Formula; Symmetry; Case; Functional; Result
CaSeTe3Zn3; R3m, no. 160; (0001) biaxial strain, ε = -1.6%; MACE-MPA-0 (machine-learned potential); "strain energy per atom 3.800 meV atom⁻¹; mean in-plane stress σ_∥ (positive = tensile) -1.238 GPa"
ordered Sc0.25Al0.75N; Amm2, no. 38; (010) biaxial strain, ε = +1%; PET-MAD-S 1.6 (machine-learned potential); average volume per atom 12 A^3/atom